gaseous dichlorobis(cyclopentadienyl)titanium (TiCp2Cl2), C atom (bonded to H, 2 C and Ti; one of 10 alike), molecule in isolation | r²SCAN on r²SCAN+rVV10 geometries | initial-state Bader charge of C (no core hole) -0.16 e | final-state partial charge on C from Bader analysis, including the charge of the core hole -1.27 e | range of initial-state C 1s core-level shifts among like atoms (max − min) 0.30 eV